Simulation summary

Sc3BiTe2 (I4/mmm), (110) surface, 5.8 Å film | PET-OMAD-S (machine-learned potential) | surface energy per unit area 0.37 J/m2
monoclinic Mo2AsS2 (P2_1/m, no. 11) | PET-OMAD-S (machine-learned potential) | volume per atom 16.6 Å³/atom
tetragonal Pt2Pd (I4/mmm, no. 139), neutral Pd vacancy, 27-atom supercell | DFT-r2SCAN | average displacement of first-nearest-neighbor atoms away from the defect site -0.054 Å | maximum atomic displacement in the host lattice 0.066 Å
orthorhombic RhSn4 (Ccce, no. 68) | DFT-PBEsol | computed energy band gap 0.00 eV
rhombohedral InGa3Se3S (R3m, no. 160) | HSE06+D3(BJ) | computed largest Eg near the Fermi energy 1.692 eV | computed highest occupied to lowest unoccupied eigenvalue gap 1.692 eV
tetragonal Ti2Ru3Ga (P4/mmm, no. 123) | PET-OMat-S (machine-learned potential) (remark: without LO-TO splitting) | maximum zone-center phonon frequency (no LO-TO splitting) 328 cm⁻¹
hexagonal MnPt3 (P6_3/mmc, no. 194) | DFT-r2SCAN | electronic density of states near the Fermi level (within about 0.4 eV) 0.752 states/eV per atom | spin polarisation near the Fermi level 6.80 % | max. atomic spin moment ms 4.061 Bohr magnetons [expt.: MnPt3 (Pm-3m): ordered moment 3.72 μB (for Mn, Mn site, incompletely ordered alloy, polarized neutron diffraction)]
monoclinic RhCuSe4 (P2/m, no. 10), (100) surface plane, 9.6 Å slab | DFT-PBEsol | electronic density of states near the Fermi level (within about 0.2 eV) 0.539 states/eV per atom
orthorhombic Co3Si (Cmcm, no. 63), (010) surface plane, 11.0 Å slab | DFT-r2SCAN | surface energy per unit area 2.34 J/m2
BaPt2P2 (I4/mmm), neutral Ba vacancy, 25-atom cell | DFT-r2SCAN | average displacement of first-nearest-neighbor atoms away from the defect site -0.044 Å | maximum atomic displacement in the host lattice 0.223 Å
tetragonal Cd4HgSeTe4 (I-4, no. 82), In substituting for Cd, dopant: In, 25% | DFT-r2SCAN | lattice parameter a 10.33 Å | lattice parameter c 6.577 Å | ⟨d⟩ from the doped site to its 4 NNs 2.889 Å | change in average atomic volume 3.442 %
rhombohedral BaSrTi2O6 (R3m, no. 160) | DFT (LDA) | volume per atom 11.9 Å³/atom
tetragonal CrIr2Rh (I-4m2, no. 119), neutral Rh vacancy, 32-atom cell, μi = μi(pure element) | SCAN+rVV10 (remark: doubtful: it includes the strain energy of another functional's geometry) | defect formation enthalpy ΔHf 3.08 eV
orthorhombic SiSn (Pnnm, no. 58), (100) surface plane, 12.0 Å thick hydrogen-passivated film | HSEsol | computed energy band gap 1.73 eV
rhombohedral V3Cr2Al2 (R-3m, no. 166), neutral Al-on-vanadium antisite defect (next to 6 Al, 4 Cr and 4 V), 28-atom cell, μi = μi(pure element) | rVV10 (remark: doubtful: it includes the strain energy of another functional's geometry) | defect formation enthalpy ΔHf -0.11 eV
tetragonal YIr2P2 (P4/nmm, no. 129), (100) surface plane, 8.2 Å slab | DFT (LDA) | computed energy band gap 0.00 eV
orthorhombic WP2, Sr substituting for W, on 1 of 12 sublattice sites | DFT-r2SCAN | substitution energy 3.11 eV
orthorhombic BaSr2RhO5 (Immm, no. 71), (010) surface plane, 11.9 Å slab | r2SCAN+D3(BJ)-ATM | E_vac − EF 3.87 eV
Sc5ZrP6 (C2/m) | DFT-r2SCAN | computed energy band gap 0.00 eV
Rb2LiLuCl6 (Fm-3m) | DFT-r2SCAN | computed largest Eg near the Fermi energy 5.876 eV | computed highest occupied to lowest unoccupied eigenvalue gap 5.876 eV
TaCoSi (F-43m), Zr substituting for Ta, 1 in 8 | DFT-PBEsol | substitution energy 0.21 eV
orthorhombic ZrIrP (Pnma, no. 62), (100) surface plane, 9.7 Å slab | optB88-vdW (remark: doubtful: it includes the strain energy of another functional's geometry) | surface energy per unit area 2.77 J/m2
tetragonal LaCu2SnSb (P4/nmm, no. 129), (110) surface plane, 8.8 Å slab | DFT-r2SCAN | computed energy band gap 0.00 eV
rhombohedral InAl4As4Sb (R3m, no. 160) | DFT-PBEsol | volume per atom 25.1 Å³/atom